Sn₃GeS₃Se₅ (space group P3m1), indium-for-tin substitution (site 2 of 3), 1-in-12 replacement | r2SCAN+rVV10 | unit-cell parameter a: 3.700 Å | c-axis length: 24.53 Å | average of the 6 shortest interatomic distances from the doping site: 2.678 Å | ΔV_atom/V_atom: 0.019 %